{"compound": "Fr3O4Pt2", "space_group": "Cmcm, #63", "method": "r2SCAN shifted to the HSE06 gap", "refractive index n along [100] at λ = 589 nm": 2.19, "index of refraction along b at a wavelength of 589 nm": 1.93, "nc(589 nm)": 0.02}
{"compound": "ScZr2TiN4", "space_group": "P2/m", "method": "DFT-r2SCAN", "per-atom electron population of the occupied N(2p) states": 4.2, "EF-referenced center of mass of the occupied N 2p partial DOS [eV]": -5.02}
{"compound": "BPd3Zn", "space_group": "Cc, #9", "method": "DFT-r2SCAN", "compression modulus [GPa]": 152}
{"compound": "Cl6GdNp", "space_group": "C2, #5", "method": "r2SCAN+rVV10", "mean atoms-in-molecules (AIM) charge on Gd [e]": 2.10, "mean atoms-in-molecules (AIM) charge on Np [e]": 2.10, "mean atoms-in-molecules (AIM) charge on Cl [e]": -0.70}